Relaxed structures from a DFT study of the reaction SiH3N(CH3)2* → N(CH3)2* + SiH3* on Si-terminated PtSi(011) (axes b < a < c) precovered with 5.1 F per nm²

They can include metastable forms and reference structures, such as a clean host or a free molecule. Learned potentials proposed many of the starting structures, and made any amorphous part.

A slab (F8Pt48Si48), relaxed in rev-vdW-DF2 with the first 48 atoms held:
104
Lattice="13.2958 0 0 -5.9615 11.8844 0 0 0 25" pbc="T T F"
Si 6.135 1.099 6
Si 12.101 1.52 6
Si 1.321 4.07 6
Si 7.286 4.491 6
Si -3.494 7.041 6
Si 2.472 7.462 6
Si 4.988 10.012 6
Si -2.342 10.433 6
Pt 3.877 0.831 6.859
Pt 8.06 2.352 6.859
Pt -0.938 3.802 6.859
Pt 3.245 5.323 6.859
Pt 7.544 6.773 6.859
Pt -1.569 8.294 6.859
Pt 2.729 9.744 6.859
Pt 6.912 11.265 6.859
Pt 10.164 0.376 7.21
Pt 1.167 1.826 7.21
Pt 5.35 3.347 7.21
Pt 9.648 4.797 7.21
Pt 0.535 6.318 7.21
Pt 4.834 7.768 7.21
Pt -4.279 9.289 7.21
Pt 0.019 10.739 7.21
Si 7.906 0.108 8.069
Si 10.422 2.658 8.069
Si 3.091 3.079 8.069
Si 5.607 5.629 8.069
Si -1.723 6.051 8.069
Si 0.793 8.601 8.069
Si 6.758 9.022 8.069
Si -4.021 11.572 8.069
Si 4.608 0.151 9.099
Si 7.124 2.701 9.099
Si -0.206 3.122 9.099
Si 2.31 5.672 9.099
Si 8.275 6.093 9.099
Si -2.505 8.643 9.099
Si 3.461 9.065 9.099
Si 5.977 11.615 9.099
Pt 0.567 0.984 9.958
Pt 4.866 2.433 9.958
Pt 9.049 3.955 9.958
Pt 0.051 5.405 9.958
Pt 4.234 6.926 9.958
Pt 8.533 8.376 9.958
Pt -0.58 9.897 9.958
Pt 3.719 11.347 9.958
Pt 2.136 3.442 10.242
Pt 6.939 0.461 10.262
Pt 11.173 1.957 10.264
Pt 6.371 4.926 10.303
Pt -2.692 6.412 10.265
Pt 1.548 7.896 10.274
Pt 5.794 9.377 10.262
Pt -3.258 10.893 10.295
Si 2.873 1.31 11.136
Si 8.933 1.649 11.102
Si -1.983 4.269 11.095
Si 4.133 4.595 11.074
Si 6.513 7.242 11.089
Si -0.702 7.593 11.077
Si 1.707 10.205 11.075
Si 7.787 10.563 11.079
Si 5.535 1.613 12.23
Si -0.49 1.196 12.281
Si 8.035 4.183 12.286
Si 0.686 4.591 12.281
Si 3.2 7.171 12.297
Si 9.181 7.579 12.294
Si -1.617 10.139 12.296
Si 4.375 10.526 12.29
Pt 1.484 2.349 12.904
Pt 10.49 0.954 13.04
Pt 5.676 3.878 13.12
Pt 3.009 4.904 13.079
Pt 10.001 5.389 13.104
Pt 0.839 6.906 13.065
Pt 5.205 8.329 13.061
Pt -3.948 9.892 13.086
Pt 0.383 11.298 13.055
Pt 7.824 1.907 13.197
Pt -1.286 3.392 13.18
Pt 7.234 6.357 13.17
Pt -1.816 7.853 13.165
Pt 2.409 9.339 13.171
Pt 6.674 10.799 13.159
Pt 3.616 0.47 13.265
Si 1.33 0.195 14.083
Si -1.044 5.696 14.101
Si 4.953 6.049 14.067
Si 7.447 8.661 14.104
Si 0.144 9.068 14.102
Si 2.627 11.636 14.1
Si 9.741 3.133 14.151
Si 4.354 2.428 14.541
F 3.24 3.134 15.476
F 0.975 0.379 15.636
F 5.352 1.823 15.65
F 4.646 6.205 15.634
F -0.822 5.526 15.68
F 7.679 8.486 15.681
F -0.119 9.206 15.677
F 2.867 11.488 15.677
